Simulation summary

We ran r²SCAN+D3(BJ) on a sheet of ScPS4 (space group P-1) (1 layer) and found that its electron affinity (EA) is 4.5 eV.
When a sheet of InSbSe3 is calculated with DFT-HSE06, the electron affinity (EA) is 4.7 eV.